First-principles data

Q: What does optB88-vdW give for the (1 0 0) surface plane of YSc2N3 in Pmmn (slab thickness = 9.7 Å) (remark: doubtful: it includes the strain energy of another functional's geometry)?
A: The surface energy per unit area is 2.61 J/m².

Q: What does DFT (r2SCAN) give for the (0 0 1) surface plane of Mg3PdAu in Cmcm (slab thickness = 9.4 Å)?
A: The work function is 4.11 eV.

Q: What does DFT (r2SCAN) give for Hf2Nb2CN2 in Imm2?
A: The mean density of states in a window of roughly ±0.2 eV centred on EF is 0.353 states/eV per atom.

Task: estimate the DFT (LDA) result for Fe2Co3Si3 in Amm2.
Answer: orbital moment m_orb of the most strongly magnetic element 0.021 μ_B